DFT results

According to DFT-PBEsol, monoclinic Sc6Se5Si(010) surface [C2/m] (17.2 Å thick layer) has an electronic density of states near the Fermi level (within about 0.2 eV) of 0.560 states/eV per atom. According to SG4, tetragonal Au2SnSrZn(100) surface [I-4m2] (8.8 Å thick layer) has an electronic density of states near the Fermi level (within about 0.2 eV) of 0.441 states/eV per atom. According to MACE-MPA-0+D3(BJ) (machine-learned potential), orthorhombic AsGa2In3Sb4 [Imm2] has a Hill-averaged shear modulus GH of 20.52 GPa, a Young's modulus (Voigt–Reuss–Hill average) of 54.20 GPa, a VRH Poisson's ratio of 0.321, a theoretical Vickers hardness (Hv, empirical model) of 3.098 GPa, a speed of sound (longitudinal, polycrystalline) of 3.728 km s⁻¹ and a transverse sound velocity vt of the polycrystalline aggregate of 1.916 km s⁻¹. According to DFT-HSE06, Fe substituting for Si in wurtzite-derived N2SiZn (x_Fe = 25%) has a calculated widest DOS gap near the Fermi level EF of 1.713 eV, a calculated energy of the lowest unoccupied state relative to the highest occupied state of 0.000 eV, a net spin magnetisation per cell of 4 μ_B and a highest spin magnetic moment among all atomic sites of 3.668 μ_B.